compound & symmetry & functional & result \\
\hline
GdO$_{4}$I & Pca2$_{1}$ & r2SCAN+rVV10 & 2p orbital population per O atom (occupied states) 4.9; occupied O 2p band center relative to the valence band maximum -2.56 eV \\
BaCsP$_{3}$ & C2/m & r2SCAN+rVV10 & theoretical energy band gap 0.89 eV \\